TeO3 (space group Pnna) / HSE06 (remark: doubtful: it includes the strain energy of another functional's geometry) / energy relative to the R-3c structure: 28.40 meV/atom